Simulation summary

Within GGA-PBEsol, AlB2-type ScZn2 is found to have an atomic volume of 16.7 Å3/atom.
Within SCAN+rVV10, Pt2CuIn (Pmmm, orthorhombic) is found to have an atomic volume of 15.0 Å3/atom.
Pt2Si (I4/mmm) was studied in HSEsol, where its theoretical band gap equals 0.00 eV.
Pd2AgZn (P4/mmm) was studied in MACE-MPA-0 (machine-learned potential), where its ΔE_f equals -0.35 eV per atom.